First-principles data

Task: estimate the r2SCAN meta-GGA result for an O vacancy near the Si₄O₅N₂-on-Si(001) interface after F addition to the defect (0.3 Å into the amorphous Si4O5N2 from interface 1) (remark: one site in one model; its depth differs with its charge; not checked against measurements).
Answer: binding energy (positive if bound) relative to interstitial F 4.7 Å into the amorphous Si4O5N2 (Fermi level at the VBM of Si) 1.24 eV